DFT results

Calculations on S on O's site near the interface of amorphous Al2O3 on monolayer MoS2 (1.0 Å into the amorphous Al2O3 from interface 1, at a site bonded to 3 Al) with r²SCAN+rVV10 (remark: one site in one model; a metastable level in HSE06; includes a wider rearrangement of the stack; not converged with the cell's size; the same calculation in HSE06 missed its lab check) yield a Fermi level at the +2/+1 charge-state crossover, relative to the monolayer MoS2 VBM of 0.46 eV and a Fermi level at the +1/0 charge-state crossover, relative to the monolayer MoS2 VBM of 0.26 eV.

Calculations on the gas-phase reaction SeF2 + NH3 → SeF(NH2) + HF with PBE0-D3(BJ) (remark: not checked against measurements) yield a ΔrH(298 K) of -57.2 kJ mol⁻¹ and a reaction entropy change at 298 K, 1 bar of -7 J/(mol K).

Calculations on gaseous CoHCl⁻ (triplet, anion of: chlorohydridocobalt) with ωB97X-D3(BJ) yield an energy of zero-point vibrations of 0.170 eV.

Calculations on a shorted capacitor of tetragonal (P4mm) PbTiO3 (001) between SrO-ended SrIrO3(001) electrodes (17 cation planes thick, ending in TiO2, cubic perovskite SrIrO3 strained to fit the film, abrupt single-domain model) with RPBE on r²SCAN+rVV10 geometries (remark: not checked against measurements; carriers spilled into the film in r2SCAN+rVV10, so barriers and fields reflect a pinned band edge, not the interface) yield an out-of-plane electric field E_z inside the film (negative if antiparallel to P) of -4.0 MV/cm.

Calculations on a ferroelectric o-phase (Pca21) Hf0.5Zr0.5O2 (001) layer between two grounded W (110) contacts (6 cation planes thick, ordered alloy, bcc W strained to fit the film, abrupt single-domain model, polarization counted from cubic fluorite, planes counted from the interface that the polarization points away from) with r²SCAN+rVV10 (remark: not checked against measurements) yield a DOS(E_F) of cation plane 1 of 0.097 per eV per cation, a DOS(E_F) of cation plane 2 of 0.0050 per eV per cation, a DOS(E_F) of cation plane 3 of 0.00032 per eV per cation, a DOS(E_F) of cation plane 4 of 0.00064 per eV per cation, a DOS(E_F) of cation plane 5 of 0.0085 per eV per cation and a DOS(E_F) of cation plane 6 of 0.22 per eV per cation.

Calculations on C on O's site next to Sr on Hf's site in monoclinic HfO2 (P21/c) (charge +2, at a 3-fold site of O, C1 symmetry, local vibrational mode: the 2nd highest of 3, mainly a stretch of O-C) with r2SCAN (remark: its lab check passed, but had no case like this) yield a harmonic vibrational frequency shift on substituting ¹³C for the defect's ¹²C of -28.4 cm⁻¹ and a ¹⁶O → ¹⁸O isotope shift of the harmonic frequency for an O atom 1.35 Å from the defect C atom of -15.4 cm⁻¹.

With rev-vdW-DF2, we obtain for the band of the O-H stretch of hydrogen-bonded OH bonded to Si (the lower in wavenumber of 2 such; one mode per cell) at the reacting site after the step O-SiH2I* + H2O → O-SiH2(OH)* + HI (earlier: SiH2I2 binds at O-H and loses I as HI) on α-cristobalite SiO2(101) slab bearing 4.9 single silanols (≡Si-OH) per square nanometer of surface (supercell cross-section 1.6 nm²) (remark: such values missed their lab check in r2SCAN+rVV10; the product may have lower forms) a harm. freq. of 3285 cm⁻¹.

With ωB97M-V//ωB97X-D3(BJ), we obtain for the gas-phase dissociative electron attachment e⁻ + TiCl3(OSiH3) → TiCl2(OSiH3)⁻ + Cl (remark: not checked against measurements; unsure, as CCSD(T) disagrees) a reaction threshold energy from thermochemistry at 0 K of 2.02 eV.